First-principles data

Ga₃ZnSr₄ (Imm2) by r²SCAN -> mean atomic volume 31.1 Å^3/atom